1. L21 Rh₂MnPb: the RPA on a reaction (on r2SCAN's orbitals) ΔE_rxn for Mn(s) release (RPA) 0.98 eV per Mn atom